Relaxed structures from a DFT study of these cases:
- tricarbonyl(trimethylenemethane)ruthenium adsorbed on a full inhibitor layer of butanethiol (bound by BuSH + NH2* → C4H9S* + NH3; 3.4 per nm²) on Si(100)-(2×1), with one NH2 and one H on each dimer, and every NH2 on the same side of the row
- the reaction Si-H* + Ru(tmm)(CO)3 → Si-Ru(CO)3(tmm·H)* (Ru(tmm)(CO)3 = tricarbonyl(trimethylenemethane)ruthenium) at a full inhibitor layer of butanethiol (bound by BuSH + NH2* → C4H9S* + NH3; 3.4 per nm²) on Si(100)-(2×1), with one NH2 and one H on each dimer, and every NH2 on the same side of the row
- the reaction [C4H9S]* + Ru(tmm)(CO)3 → [C4H9S]Ru(tmm)(CO)2* + CO (Ru(tmm)(CO)3 = tricarbonyl(trimethylenemethane)ruthenium) at a full inhibitor layer of butanethiol (bound by BuSH + NH2* → C4H9S* + NH3; 3.4 per nm²) on Si(100)-(2×1), with one NH2 and one H on each dimer, and every NH2 on the same side of the row
- the reaction Ru(tmm)(CO)3 → Ru(tmm)(CO)2* + CO (Ru(tmm)(CO)3 = tricarbonyl(trimethylenemethane)ruthenium) at a full inhibitor layer of butanethiol (bound by BuSH + NH2* → C4H9S* + NH3; 3.4 per nm²) on Si(100)-(2×1), with one NH2 and one H on each dimer, and every NH2 on the same side of the row
- tricarbonyl(trimethylenemethane)ruthenium adsorbed on a full inhibitor layer of butanethiol (bound by BuSH + NH2* → C4H9S* + NH3; 3.4 per nm²), less one molecule per cell, on Si(100)-(2×1), with one NH2 and one H on each dimer, and every NH2 on the same side of the row
- the reaction Si-H* + Ru(tmm)(CO)3 → Si-Ru(CO)3(tmm·H)* (Ru(tmm)(CO)3 = tricarbonyl(trimethylenemethane)ruthenium) at a full inhibitor layer of butanethiol (bound by BuSH + NH2* → C4H9S* + NH3; 3.4 per nm²), less one molecule per cell, on Si(100)-(2×1), with one NH2 and one H on each dimer, and every NH2 on the same side of the row
- the reaction [C4H9S]* + Ru(tmm)(CO)3 → [C4H9S]Ru(tmm)(CO)2* + CO (Ru(tmm)(CO)3 = tricarbonyl(trimethylenemethane)ruthenium) at a full inhibitor layer of butanethiol (bound by BuSH + NH2* → C4H9S* + NH3; 3.4 per nm²), less one molecule per cell, on Si(100)-(2×1), with one NH2 and one H on each dimer, and every NH2 on the same side of the row
- the reaction Ru(tmm)(CO)3 → Ru(tmm)(CO)2* + CO (Ru(tmm)(CO)3 = tricarbonyl(trimethylenemethane)ruthenium) at a full inhibitor layer of butanethiol (bound by BuSH + NH2* → C4H9S* + NH3; 3.4 per nm²), less one molecule per cell, on Si(100)-(2×1), with one NH2 and one H on each dimer, and every NH2 on the same side of the row

They can include metastable forms and reference structures, such as a clean host or a free molecule. Learned potentials proposed many of the starting structures, and made any amorphous part.

A slab (C23H62O3RuS4Si56), relaxed in r2SCAN+rVV10 with the first 32 atoms held:
149
Lattice="10.8715 0 0 0 10.8715 0 0 0 35" pbc="T T F"
H 0.806 0.806 6.005
H 6.239 0.804 6
H 1.912 1.912 6.005
H 7.35 1.914 6
H 3.524 3.524 6.005
H 8.957 3.522 6
H 4.63 4.63 6.005
H 10.068 4.632 6
H 0.804 6.239 6
H 6.242 6.242 6.005
H 7.348 7.348 6.005
H 1.914 7.35 6
H 3.522 8.957 6
H 8.959 8.959 6.005
H 4.632 10.068 6
H 10.066 10.066 6.005
Si 0 0 6.928
Si 5.436 0 6.928
Si 2.718 2.718 6.928
Si 8.154 2.718 6.928
Si 0 5.436 6.928
Si 5.436 5.436 6.928
Si 2.718 8.154 6.928
Si 8.154 8.154 6.928
Si 4.077 1.359 8.287
Si 9.513 1.359 8.287
Si 1.359 4.077 8.287
Si 6.795 4.077 8.287
Si 4.077 6.795 8.287
Si 9.513 6.795 8.287
Si 1.359 9.513 8.287
Si 6.795 9.513 8.287
Si 8.116 0.046 9.632
Si 5.454 2.702 9.645
Si 10.844 2.735 9.646
Si 2.712 5.454 9.64
Si 0.028 8.13 9.63
Si 2.748 10.845 9.649
Si 8.169 5.412 9.653
Si 5.412 8.164 9.652
Si 1.371 1.366 10.918
Si 4.087 4.082 10.94
Si 6.761 6.759 10.947
Si 9.509 9.53 10.866
Si 6.78 1.373 11.09
Si 9.491 4.056 11.088
Si 1.379 6.796 11.059
Si 4.096 9.516 11.094
Si 8.129 8.193 12.158
Si 0.003 10.86 12.196
Si 2.718 2.738 12.25
Si 5.44 5.377 12.338
Si 0.025 5.418 12.422
Si 5.431 0.03 12.505
Si 8.114 2.721 12.526
Si 2.747 8.131 12.478
Si 9.439 6.873 13.543
Si 9.593 1.276 13.678
Si 1.45 4.046 13.736
Si 6.909 9.473 13.712
Si 1.306 9.576 13.674
Si 3.996 1.489 13.757
Si 4.157 6.714 13.79
Si 6.679 4.079 13.913
Si 7.709 6.014 14.842
Si 10.381 8.591 14.794
Si 2.172 0.514 14.897
Si 0.477 2.241 14.892
Si 5.989 7.677 14.93
Si 8.756 10.332 14.928
Si 3.235 4.905 15.048
Si 4.883 3.121 15.277
O 5.524 10.793 15.834
H 8.278 5.955 16.212
H 10.682 8.09 16.163
H 2.496 0.107 16.298
C 5.362 0.776 16.582
H 0.006 4.995 16.562
H 2.608 7.575 16.591
H 6.84 4.607 16.804
H 9.244 4.366 16.852
S 5.134 7.989 16.869
S 0.026 2.613 16.95
H 1.039 6.91 17.045
S 8.374 10.73 17.014
S 2.766 5.226 17.121
C 10.282 4.313 17.175
C 2.099 6.917 17.297
H 10.445 9.555 17.318
H 5.422 5.412 17.51
H 7.893 2.73 17.736
C 6.375 4.933 17.727
Ru 5.058 2.055 17.912
H 7.292 7.672 17.916
C 9.918 10.302 17.906
H 10.54 0.324 17.96
C 3.176 1.863 18.237
H 7.038 5.672 18.18
C 6.385 8.222 18.183
H 6.656 9.276 18.224
H 1.375 9.291 18.407
H 3.116 9.34 18.367
C 7.14 2.696 18.515
H 10.442 6.78 18.542
C 6.25 3.787 18.657
C 10.418 4.619 18.661
C 2.322 7.379 18.733
O 2.194 1.631 18.774
H 8.859 6.1 18.814
H 0.6 4.514 18.941
C 2.267 8.895 18.899
C 9.913 5.992 19.088
H 3.296 7.02 19.073
H 9.871 3.857 19.228
H 8.968 8.866 19.189
C 5.269 0.836 19.327
C 9.613 9.743 19.289
H 7.412 2.096 19.374
H 5.422 6.726 19.399
H 1.581 6.908 19.385
C 5.154 3.702 19.531
H 4.403 4.483 19.491
C 5.784 7.753 19.498
H 10.026 1.654 19.585
H 4.91 8.37 19.721
H 10.56 9.387 19.707
H 8.009 0.161 19.897
O 5.37 0.039 20.145
C 8.996 10.736 20.267
C 2.284 9.31 20.365
C 9.861 1.094 20.507
H 5.219 3.146 20.458
H 7.626 7.204 20.452
H 2.229 10.395 20.474
C 10.079 6.188 20.591
C 6.751 7.823 20.67
H 7.112 8.847 20.787
H 10.844 0.809 20.892
H 0.238 5.992 20.897
H 9.826 7.203 20.903
H 1.441 8.873 20.908
H 3.196 8.97 20.862
H 9.439 5.496 21.145
H 9.401 1.769 21.231
H 8.817 10.224 21.218
H 5.737 6.327 21.869
C 6.103 7.353 21.966
H 5.251 7.985 22.227
H 6.807 7.38 22.8

A slab (C16H56S4Si56), relaxed in r2SCAN+rVV10 with the first 32 atoms held:
132
Lattice="10.8715 0 0 0 10.8715 0 0 0 27.5" pbc="T T F"
H 0.806 0.806 6.005
H 6.239 0.804 6
H 1.912 1.912 6.005
H 7.35 1.914 6
H 3.524 3.524 6.005
H 8.957 3.522 6
H 4.63 4.63 6.005
H 10.068 4.632 6
H 0.804 6.239 6
H 6.242 6.242 6.005
H 7.348 7.348 6.005
H 1.914 7.35 6
H 3.522 8.957 6
H 8.959 8.959 6.005
H 4.632 10.068 6
H 10.066 10.066 6.005
Si 0 0 6.928
Si 5.436 0 6.928
Si 2.718 2.718 6.928
Si 8.154 2.718 6.928
Si 0 5.436 6.928
Si 5.436 5.436 6.928
Si 2.718 8.154 6.928
Si 8.154 8.154 6.928
Si 4.077 1.359 8.287
Si 9.513 1.359 8.287
Si 1.359 4.077 8.287
Si 6.795 4.077 8.287
Si 4.077 6.795 8.287
Si 9.513 6.795 8.287
Si 1.359 9.513 8.287
Si 6.795 9.513 8.287
Si 8.131 0.021 9.641
Si 5.458 2.697 9.647
Si 10.849 2.739 9.641
Si 8.176 5.415 9.647
Si 2.695 5.457 9.641
Si 0.022 8.132 9.647
Si 5.413 8.175 9.641
Si 2.74 10.85 9.647
Si 1.358 1.365 10.924
Si 4.076 4.083 10.924
Si 6.794 6.801 10.924
Si 9.512 9.519 10.924
Si 6.796 1.352 11.078
Si 9.514 4.07 11.078
Si 1.36 6.788 11.078
Si 4.078 9.506 11.078
Si 10.87 0.008 12.244
Si 2.716 2.726 12.244
Si 5.434 5.444 12.244
Si 8.151 8.162 12.244
Si 8.162 2.703 12.475
Si 0.008 5.421 12.475
Si 2.726 8.139 12.475
Si 5.444 10.857 12.475
Si 4.004 1.41 13.705
Si 6.722 4.128 13.705
Si 9.44 6.846 13.705
Si 1.286 9.564 13.705
Si 9.593 1.298 13.752
Si 1.439 4.016 13.752
Si 4.157 6.734 13.752
Si 6.875 9.452 13.752
Si 2.205 0.487 14.902
Si 4.922 3.204 14.902
Si 7.641 5.922 14.901
Si 10.358 8.64 14.902
Si 0.544 2.202 14.966
Si 3.262 4.919 14.965
Si 5.98 7.637 14.966
Si 8.698 10.355 14.966
H 2.53 0.154 16.317
H 5.246 2.871 16.316
H 7.964 5.589 16.316
H 10.681 8.307 16.316
H 8.405 2.198 16.501
H 0.252 4.915 16.502
H 2.982 7.634 16.508
H 5.699 10.35 16.512
H 6.801 1.479 16.729
H 9.519 4.198 16.729
H 1.372 6.924 16.721
H 4.091 9.638 16.729
C 7.813 1.529 17.136
S 0.4 2.577 17.068
C 10.53 4.247 17.136
S 3.117 5.294 17.068
C 2.381 6.967 17.135
S 5.838 8.01 17.069
C 5.101 9.682 17.14
S 8.555 10.731 17.068
H 4.914 1.381 18.042
H 7.603 4.103 18.026
H 10.338 6.822 18.027
H 2.203 9.54 18.033
H 3.378 0.61 18.343
H 6.078 3.316 18.343
H 8.806 6.046 18.331
H 0.661 8.776 18.326
C 7.795 2.03 18.571
C 10.512 4.748 18.572
C 2.356 7.463 18.572
C 5.08 10.176 18.578
C 4.41 0.67 18.705
C 7.112 3.389 18.696
C 9.837 6.111 18.692
C 1.691 8.832 18.694
H 8.826 2.089 18.937
H 0.671 4.801 18.94
H 3.384 7.508 18.949
H 6.11 10.224 18.95
H 7.282 1.3 19.206
H 9.992 4.022 19.205
H 1.827 6.739 19.2
H 4.556 9.448 19.207
C 4.414 1.202 20.131
C 7.12 3.929 20.119
C 9.837 6.651 20.116
C 1.689 9.366 20.119
H 3.995 2.209 20.175
H 6.681 4.927 20.162
H 9.415 7.657 20.153
H 1.28 10.378 20.157
H 5.428 1.242 20.535
H 8.137 3.991 20.512
H 10.851 6.696 20.522
H 2.7 9.397 20.531
H 3.824 0.564 20.791
H 6.549 3.283 20.789
H 9.247 6.015 20.778
H 1.086 8.736 20.775

A slab (C23H62O3RuS4Si56), relaxed in r2SCAN+rVV10 with the first 32 atoms held:
149
Lattice="10.8715 0 0 0 10.8715 0 0 0 35" pbc="T T F"
H 0.806 0.806 6.005
H 6.239 0.804 6
H 1.912 1.912 6.005
H 7.35 1.914 6
H 3.524 3.524 6.005
H 8.957 3.522 6
H 4.63 4.63 6.005
H 10.068 4.632 6
H 0.804 6.239 6
H 6.242 6.242 6.005
H 7.348 7.348 6.005
H 1.914 7.35 6
H 3.522 8.957 6
H 8.959 8.959 6.005
H 4.632 10.068 6
H 10.066 10.066 6.005
Si 0 0 6.928
Si 5.436 0 6.928
Si 2.718 2.718 6.928
Si 8.154 2.718 6.928
Si 0 5.436 6.928
Si 5.436 5.436 6.928
Si 2.718 8.154 6.928
Si 8.154 8.154 6.928
Si 4.077 1.359 8.287
Si 9.513 1.359 8.287
Si 1.359 4.077 8.287
Si 6.795 4.077 8.287
Si 4.077 6.795 8.287
Si 9.513 6.795 8.287
Si 1.359 9.513 8.287
Si 6.795 9.513 8.287
Si 8.13 0.018 9.641
Si 10.85 2.743 9.634
Si 8.179 5.415 9.647
Si 2.691 5.456 9.635
Si 5.417 8.178 9.634
Si 2.742 10.851 9.647
Si 5.459 2.693 9.652
Si 0.017 8.135 9.656
Si 1.357 1.373 10.914
Si 4.066 4.08 10.916
Si 6.796 6.807 10.917
Si 9.496 9.516 10.939
Si 6.802 1.345 11.087
Si 9.52 4.068 11.077
Si 1.362 6.781 11.081
Si 4.091 9.508 11.073
Si 10.859 0.031 12.228
Si 2.713 2.724 12.246
Si 5.426 5.451 12.215
Si 8.141 8.147 12.273
Si 8.167 2.707 12.475
Si 0.01 5.412 12.484
Si 2.746 8.134 12.457
Si 5.451 10.848 12.492
Si 1.295 9.57 13.637
Si 4.01 1.417 13.705
Si 6.706 4.142 13.661
Si 4.178 6.732 13.747
Si 9.439 6.827 13.726
Si 9.606 1.319 13.771
Si 1.452 4.016 13.768
Si 6.878 9.444 13.801
Si 2.214 0.455 14.873
Si 4.955 3.199 14.908
Si 7.65 5.87 14.931
Si 10.4 8.641 14.851
Si 0.572 2.198 14.993
Si 3.275 4.925 14.976
Si 5.971 7.624 15.025
Si 8.737 10.353 14.962
H 10.801 8.378 16.248
H 4.926 10.309 16.163
H 2.534 0.042 16.266
H 5.389 2.82 16.277
H 8.011 5.321 16.261
H 2.408 7.589 16.387
H 0.992 6.618 16.837
H 8.694 2.009 17.111
S 0.609 2.316 17.13
H 0.244 4.704 17.148
S 3.041 5.352 17.056
C 2.017 6.869 17.115
S 5.256 8.102 17.069
C 5.248 9.938 17.141
S 8.784 10.475 17.096
H 6.274 10.254 17.325
H 7.103 1.322 17.491
H 3.938 1.517 17.507
C 8.176 1.228 17.671
H 9.667 3.836 17.69
O 9.274 7.038 17.671
C 10.757 3.875 17.759
H 1.328 9.404 18.02
H 3.285 10.05 18.007
C 8.204 7.09 18.101
C 4.297 10.393 18.236
O 5.847 4.227 18.333
C 4.293 1.034 18.423
C 6.061 5.349 18.484
C 2.084 7.44 18.524
H 5.316 1.39 18.578
H 0.105 8.293 18.565
H 3.114 7.746 18.72
C 1.132 8.611 18.752
Ru 6.539 7.114 18.934
C 8.51 1.28 19.158
C 0.353 4.007 19.205
H 1.44 4.133 19.203
H 1.864 6.648 19.248
H 4.575 9.913 19.178
H 9.601 1.258 19.262
H 2.384 1.17 19.438
H 8.241 3.407 19.393
H 10.708 6.086 19.423
H 8.14 0.368 19.635
C 3.423 1.47 19.592
H 3.443 2.556 19.705
H 0.156 3.066 19.733
H 6.847 2.463 19.843
C 7.939 2.484 19.895
H 9.488 4.992 20.015
C 10.569 5.151 19.969
H 6.355 9.756 20.111
C 1.242 9.168 20.164
C 6.966 8.876 20.274
H 0.541 9.991 20.319
H 8.026 9.057 20.407
H 2.246 9.547 20.369
H 3.769 1.023 20.529
H 4.338 8.26 20.468
C 5.03 7.441 20.613
C 7.258 6.589 20.93
C 6.391 7.733 20.911
H 1.024 8.395 20.906
H 4.598 6.523 20.996
H 8.32 6.749 21.074
H 1.338 5.496 21.347
H 6.869 5.649 21.304
C 8.385 2.508 21.351
H 9.474 2.522 21.43
C 0.266 5.284 21.376
H 8.031 1.62 21.881
H 8.002 3.385 21.876
H 0.129 4.363 21.947
H 10.656 6.093 21.93
O 5.159 2.364 25.659
C 5.012 2.617 26.746

A slab (C22H62O2RuS4Si56), relaxed in r2SCAN+rVV10 with the first 32 atoms held:
147
Lattice="10.8715 0 0 0 10.8715 0 0 0 35" pbc="T T F"
H 0.806 0.806 6.005
H 6.239 0.804 6
H 1.912 1.912 6.005
H 7.35 1.914 6
H 3.524 3.524 6.005
H 8.957 3.522 6
H 4.63 4.63 6.005
H 10.068 4.632 6
H 0.804 6.239 6
H 6.242 6.242 6.005
H 7.348 7.348 6.005
H 1.914 7.35 6
H 3.522 8.957 6
H 8.959 8.959 6.005
H 4.632 10.068 6
H 10.066 10.066 6.005
Si 0 0 6.928
Si 5.436 0 6.928
Si 2.718 2.718 6.928
Si 8.154 2.718 6.928
Si 0 5.436 6.928
Si 5.436 5.436 6.928
Si 2.718 8.154 6.928
Si 8.154 8.154 6.928
Si 4.077 1.359 8.287
Si 9.513 1.359 8.287
Si 1.359 4.077 8.287
Si 6.795 4.077 8.287
Si 4.077 6.795 8.287
Si 9.513 6.795 8.287
Si 1.359 9.513 8.287
Si 6.795 9.513 8.287
Si 8.13 0.018 9.642
Si 10.85 2.743 9.634
Si 8.179 5.415 9.647
Si 2.691 5.456 9.635
Si 5.417 8.178 9.634
Si 2.742 10.851 9.647
Si 5.459 2.693 9.652
Si 0.017 8.135 9.656
Si 1.358 1.373 10.914
Si 4.066 4.08 10.916
Si 6.796 6.807 10.916
Si 9.496 9.516 10.94
Si 6.802 1.345 11.087
Si 9.52 4.069 11.076
Si 1.362 6.781 11.081
Si 4.091 9.508 11.073
Si 10.859 0.031 12.228
Si 2.714 2.725 12.246
Si 5.425 5.452 12.215
Si 8.14 8.147 12.273
Si 8.167 2.707 12.475
Si 0.009 5.412 12.484
Si 2.746 8.134 12.457
Si 5.45 10.849 12.492
Si 1.295 9.57 13.637
Si 4.01 1.417 13.706
Si 6.706 4.143 13.661
Si 4.178 6.732 13.747
Si 9.438 6.826 13.726
Si 9.606 1.32 13.771
Si 1.452 4.016 13.768
Si 6.877 9.444 13.801
Si 2.214 0.455 14.873
Si 4.955 3.2 14.908
Si 7.649 5.87 14.931
Si 10.399 8.641 14.851
Si 0.573 2.198 14.993
Si 3.274 4.926 14.975
Si 5.97 7.624 15.026
Si 8.737 10.352 14.96
H 10.8 8.379 16.247
H 4.929 10.312 16.163
H 2.534 0.041 16.267
H 5.39 2.825 16.278
H 8.008 5.32 16.262
H 2.407 7.591 16.383
H 0.991 6.62 16.833
H 8.698 2.008 17.107
S 0.611 2.317 17.129
H 0.246 4.706 17.147
S 3.04 5.355 17.054
C 2.015 6.872 17.111
S 5.254 8.105 17.069
C 5.25 9.94 17.141
S 8.785 10.474 17.094
H 6.276 10.254 17.325
H 7.106 1.324 17.486
H 3.94 1.521 17.503
C 8.178 1.229 17.668
H 9.668 3.839 17.685
O 9.272 7.037 17.67
C 10.758 3.877 17.757
H 1.325 9.408 18.014
H 3.287 10.058 18.007
C 8.203 7.09 18.102
C 4.299 10.399 18.236
O 5.836 4.23 18.342
C 4.298 1.041 18.419
C 6.054 5.351 18.49
C 2.082 7.445 18.52
H 5.323 1.395 18.568
H 0.103 8.298 18.56
H 3.112 7.75 18.717
C 1.13 8.616 18.746
Ru 6.537 7.115 18.935
C 8.512 1.283 19.154
C 0.35 4.009 19.204
H 1.438 4.133 19.205
H 1.862 6.653 19.244
H 4.577 9.921 19.178
H 9.603 1.26 19.259
H 2.395 1.181 19.445
H 8.243 3.409 19.387
H 10.708 6.089 19.421
H 8.141 0.37 19.631
C 3.435 1.484 19.59
H 3.454 2.571 19.694
H 0.15 3.068 19.731
H 6.848 2.465 19.836
C 7.94 2.486 19.89
H 9.485 4.996 20.01
C 10.567 5.154 19.967
H 6.358 9.759 20.108
C 1.24 9.175 20.158
C 6.967 8.878 20.273
H 0.538 9.997 20.313
H 8.028 9.058 20.407
H 2.244 9.555 20.362
H 3.788 1.046 20.528
H 4.338 8.266 20.466
C 5.029 7.446 20.613
C 7.256 6.592 20.931
C 6.391 7.737 20.911
H 1.023 8.402 20.901
H 4.596 6.53 20.997
H 8.318 6.75 21.075
C 8.382 2.511 21.347
H 1.333 5.494 21.349
H 6.865 5.653 21.306
H 9.472 2.522 21.427
C 0.26 5.285 21.375
H 8.025 1.625 21.878
H 8.002 3.391 21.869
H 0.12 4.364 21.945
H 10.651 6.095 21.928

A slab (C19H55NO3RuS3Si56), relaxed in r2SCAN+rVV10 with the first 32 atoms held:
138
Lattice="10.8715 0 0 0 10.8715 0 0 0 32.5" pbc="T T F"
H 0.806 0.806 6.005
H 6.239 0.804 6
H 1.912 1.912 6.005
H 7.35 1.914 6
H 3.524 3.524 6.005
H 8.957 3.522 6
H 4.63 4.63 6.005
H 10.068 4.632 6
H 0.804 6.239 6
H 6.242 6.242 6.005
H 7.348 7.348 6.005
H 1.914 7.35 6
H 3.522 8.957 6
H 8.959 8.959 6.005
H 4.632 10.068 6
H 10.066 10.066 6.005
Si 0 0 6.928
Si 5.436 0 6.928
Si 2.718 2.718 6.928
Si 8.154 2.718 6.928
Si 0 5.436 6.928
Si 5.436 5.436 6.928
Si 2.718 8.154 6.928
Si 8.154 8.154 6.928
Si 4.077 1.359 8.287
Si 9.513 1.359 8.287
Si 1.359 4.077 8.287
Si 6.795 4.077 8.287
Si 4.077 6.795 8.287
Si 9.513 6.795 8.287
Si 1.359 9.513 8.287
Si 6.795 9.513 8.287
Si 8.132 0.02 9.643
Si 5.457 2.695 9.645
Si 10.846 2.741 9.637
Si 8.169 5.422 9.646
Si 2.698 5.459 9.643
Si 0.021 8.134 9.646
Si 5.413 8.174 9.644
Si 2.747 10.843 9.641
Si 1.359 1.355 10.902
Si 4.081 4.082 10.923
Si 6.792 6.806 10.937
Si 9.511 9.515 10.928
Si 6.788 1.345 11.078
Si 9.508 4.08 11.069
Si 1.368 6.802 11.079
Si 4.08 9.504 11.086
Si 2.715 2.708 12.217
Si 0.017 10.867 12.232
Si 5.436 5.439 12.255
Si 8.148 8.171 12.264
Si 8.154 2.705 12.456
Si 0.003 5.44 12.455
Si 2.727 8.15 12.497
Si 5.441 10.85 12.492
Si 9.599 1.297 13.696
Si 3.981 1.402 13.702
Si 1.422 4.003 13.69
Si 6.732 4.123 13.714
Si 9.451 6.861 13.711
Si 1.297 9.591 13.739
Si 4.162 6.733 13.767
Si 6.871 9.449 13.794
Si 2.179 0.539 14.947
Si 0.467 2.267 14.948
Si 4.909 3.197 14.88
Si 3.23 4.894 14.914
Si 7.693 5.888 14.923
Si 10.366 8.657 14.928
Si 6.003 7.596 14.991
Si 8.711 10.389 14.96
H 8.021 2.266 16.276
H 5.174 2.855 16.303
H 8.09 5.535 16.317
H 10.686 8.327 16.345
H 2.56 0.189 16.353
N 10.81 2.879 16.474
H 2.528 7.436 16.509
H 5.493 10.17 16.744
H 6.6 1.341 16.794
H 0.542 3.558 16.923
S 8.612 0.044 17.048
C 7.63 1.595 17.048
S 2.961 5.122 17.034
H 1.044 6.584 16.975
H 10.449 2.215 17.148
S 5.875 7.815 17.112
C 2.097 6.725 17.222
H 4.007 9.353 17.266
C 5.084 9.43 17.439
H 7.019 4.183 17.739
H 1.66 9.258 18.244
C 7.701 2.254 18.419
H 5.745 3.162 18.366
H 1.764 2.339 18.54
C 6.782 3.47 18.535
H 5.08 1.048 18.631
H 8.735 2.558 18.618
O 10.317 5.308 18.693
C 2.259 7.222 18.65
H 0.352 8.207 18.747
H 3.317 7.436 18.836
C 1.402 8.45 18.941
C 5.393 9.805 18.879
H 6.48 9.863 18.997
H 3.67 0.189 19.206
H 7.442 1.522 19.19
C 4.759 0.25 19.309
H 1.98 6.424 19.348
C 1.521 1.956 19.525
C 10.731 4.625 19.515
H 5.051 9.002 19.544
H 1.065 0.974 19.556
H 3.016 4.16 19.594
C 6.882 4.16 19.888
H 6.212 5.021 19.932
H 7.896 4.52 20.077
C 1.562 8.926 20.379
C 2.309 2.394 20.634
C 2.755 3.749 20.562
H 2.583 9.264 20.575
H 0.885 9.753 20.602
C 5.131 0.602 20.743
H 6.615 3.477 20.699
H 6.215 0.592 20.88
Ru 0.543 3.466 20.875
H 4.77 1.591 21.025
H 1.337 8.12 21.082
C 9.81 2.497 21.247
H 3.26 4.177 21.42
H 4.707 10.751 21.445
O 8.903 1.858 21.529
C 1.85 1.974 21.92
H 1.4 0.993 22.02
C 0.384 4.722 22.308
H 2.343 2.364 22.802
O 0.338 5.48 23.163

A slab (C19H55NO3RuS3Si56), relaxed in r2SCAN+rVV10 with the first 32 atoms held:
138
Lattice="10.8715 0 0 0 10.8715 0 0 0 32.5" pbc="T T F"
H 0.806 0.806 6.005
H 6.239 0.804 6
H 1.912 1.912 6.005
H 7.35 1.914 6
H 3.524 3.524 6.005
H 8.957 3.522 6
H 4.63 4.63 6.005
H 10.068 4.632 6
H 0.804 6.239 6
H 6.242 6.242 6.005
H 7.348 7.348 6.005
H 1.914 7.35 6
H 3.522 8.957 6
H 8.959 8.959 6.005
H 4.632 10.068 6
H 10.066 10.066 6.005
Si 0 0 6.928
Si 5.436 0 6.928
Si 2.718 2.718 6.928
Si 8.154 2.718 6.928
Si 0 5.436 6.928
Si 5.436 5.436 6.928
Si 2.718 8.154 6.928
Si 8.154 8.154 6.928
Si 4.077 1.359 8.287
Si 9.513 1.359 8.287
Si 1.359 4.077 8.287
Si 6.795 4.077 8.287
Si 4.077 6.795 8.287
Si 9.513 6.795 8.287
Si 1.359 9.513 8.287
Si 6.795 9.513 8.287
Si 8.132 0.02 9.642
Si 5.458 2.695 9.645
Si 10.847 2.741 9.637
Si 8.169 5.422 9.647
Si 2.698 5.46 9.643
Si 0.022 8.134 9.646
Si 5.414 8.174 9.644
Si 2.747 10.842 9.642
Si 1.359 1.355 10.903
Si 4.083 4.083 10.921
Si 6.791 6.805 10.939
Si 9.511 9.514 10.926
Si 6.788 1.346 11.078
Si 9.509 4.079 11.07
Si 1.369 6.803 11.079
Si 4.081 9.502 11.087
Si 2.72 2.709 12.214
Si 0.015 10.867 12.231
Si 5.434 5.439 12.26
Si 8.149 8.17 12.262
Si 8.154 2.706 12.457
Si 0.005 5.441 12.455
Si 2.728 8.148 12.5
Si 5.442 10.85 12.491
Si 9.596 1.295 13.696
Si 3.984 1.403 13.7
Si 1.43 4.005 13.684
Si 6.733 4.124 13.716
Si 9.452 6.861 13.711
Si 1.298 9.592 13.736
Si 4.159 6.728 13.778
Si 6.871 9.448 13.791
Si 2.179 0.542 14.941
Si 0.467 2.272 14.936
Si 4.916 3.192 14.886
Si 3.231 4.884 14.928
Si 7.693 5.89 14.925
Si 10.367 8.658 14.925
Si 6.005 7.595 14.99
Si 8.709 10.387 14.962
H 2.569 0.187 16.338
H 8.01 2.249 16.343
H 5.195 2.852 16.307
H 8.089 5.539 16.32
H 10.688 8.325 16.341
N 10.788 2.9 16.451
H 2.449 7.383 16.493
H 5.426 10.182 16.637
H 6.595 1.313 16.855
H 0.579 3.49 16.944
S 2.947 5.089 17.049
H 0.99 6.503 16.984
S 8.614 0.012 17.059
C 7.629 1.559 17.104
H 10.372 2.226 17.082
S 5.871 7.856 17.107
H 3.955 9.333 17.14
C 2.042 6.673 17.221
C 5.021 9.455 17.349
H 7.123 4.147 17.803
H 1.643 9.235 18.18
H 4.823 1.122 18.432
H 5.799 3.19 18.427
C 7.713 2.193 18.486
O 1.127 0.953 18.637
C 6.849 3.448 18.6
C 2.206 7.202 18.636
H 8.756 2.446 18.71
H 0.313 8.222 18.696
H 3.267 7.405 18.82
C 5.249 9.911 18.781
H 3.433 0.174 18.908
O 10.29 5.236 18.861
C 1.367 8.449 18.891
H 6.324 10.044 18.943
C 4.498 0.323 19.108
H 7.407 1.461 19.243
C 1.061 1.833 19.366
H 1.915 6.425 19.351
C 10.833 4.473 19.519
H 4.928 9.117 19.467
C 6.978 4.139 19.95
H 6.351 5.029 19.991
H 8.009 4.448 20.134
C 1.523 8.958 20.318
C 2.6 3.993 20.525
O 3.654 4.436 20.523
H 2.558 9.244 20.524
H 0.892 9.83 20.497
C 4.697 0.754 20.555
Ru 0.854 3.219 20.66
H 5.758 0.889 20.783
H 4.188 1.694 20.77
H 6.669 3.477 20.763
H 1.242 8.186 21.039
H 4.31 10.87 21.245
H 9.822 1.241 21.438
C 9.935 2.298 21.648
H 9.036 2.896 21.571
H 1.248 0.893 22.266
C 1.311 1.957 22.454
C 0.103 2.719 22.534
C 0.285 4.135 22.625
H 10.285 4.776 22.572
H 2.179 2.292 23.009
H 1.125 4.518 23.192
